Computed values

We ran PBE+D3 on Ga2SeS [P-6m2, No. 187] (P-6m2 configuration, 0% heteroatomic pairs) (remark: doubtful: it includes the strain energy of another functional's geometry) and found that its energy difference ΔE with respect to the P-6m2 arrangement having 33% dissimilar-atom pairs is 0.077 meV per atom.